Simulation summary

DFT (r2SCAN) predicts that IrPd2Zn3 (space group P4/mmm) has a bulk modulus B of 181 GPa. DFT (r2SCAN) predicts that BaMgIn2Ge (space group Imm2, orthorhombic) has a bulk modulus B of 43 GPa.